Simulation summary

Q: What does r2SCAN+rVV10 give for Ca2Ni3O8 (R-3m)?
A: The volume is 11.1 Å^3/atom.

Task: estimate the r²SCAN result for Re2Ir3Cu (Amm2, orthorhombic).
Answer: B_0 349 GPa

Task: estimate the r2SCAN+D4 result for Hg3ZnBr4 (C2/m, monoclinic).
Answer: ρ 7.02 g/cm^3 and energy relative to competing phases 37 meV/atom

Task: estimate the GW (G0W0@r2SCAN) result for NaInSe2 (R-3m, rhombohedral) (start: r²SCAN).
Answer: theoretical electronic band gap 2.26 eV

Q: What does r²SCAN give for Sc6BeP2 (P-62m, hexagonal)?
A: The ρ is 3.31 g/cm^3, the atomization energy per atom is 4.63 eV/atom and the total density of states (TDOS) at E_F is 0.418 per eV per atom.

Q: What does optB86b-vdW give for Si2O2NF (Cc, monoclinic)?
A: The formation enthalpy is -2.43 eV/atom.

Task: estimate the the RPA on formation and cohesion (on PBEsol's orbitals) result for NaZnSb (P4/nmm, tetragonal).
Answer: E_coh (RPA) 1.99 eV/atom and formation energy E_f at the RPA level -0.40 eV/atom

Q: What does r²SCAN give for La3Sn3As2 (Cmcm, orthorhombic)?
A: The magnetic moment per atom is 0.00 Bohr magnetons per atom.

Q: What does r²SCAN give for LaHgF5 (P-6m2, hexagonal)?
A: The volume is 14.8 Å^3/atom.

Q: What does r²SCAN give for SmBiO (P4/nmm, tetragonal) (remark: 4f moments left out)?
A: The magnetic moment per atom is 0.00 Bohr magnetons per atom.

Task: estimate the r²SCAN result for PdPtSe2 (P42/m, tetragonal).
Answer: B_0 118 GPa

Q: What does r2SCAN+rVV10 give for NaO3 (Imm2)?
A: The ρ is 2.32 g/cm^3, the energy relative to competing phases is 29 meV/atom and the atomization energy per atom is 3.08 eV/atom.

Task: estimate the r²SCAN result for UCoBN (P4/nmm).
Answer: maximum atomic magnetic moment μ_max 1.34 μ_B, net magnetization 0.00 T, absolute spin polarisation at the Fermi level 0.0 % and energy of the lowest non-ferromagnetic order relative to the ferromagnetic state -33 meV per magnetic atom

Q: What does r²SCAN give for Ti3Ga4 (I4/mmm, tetragonal)?
A: The volume is 16.0 Å^3/atom.

Measurements on SnBr2 (Pnma) find a cohesive energy of 2.71 eV per atom (heats of formation).
Task: estimate the AFQMC on cohesion (with the RPA's size correction) result for SnBr2 (Pnnm, orthorhombic).
Answer: cohesive energy from auxiliary-field quantum Monte Carlo 2.96 eV/atom and correlation share of E_coh 49 %

Task: estimate the r2SCAN+U result for MnSbO3F (Cc, monoclinic).
Answer: formation enthalpy -2.01 eV/atom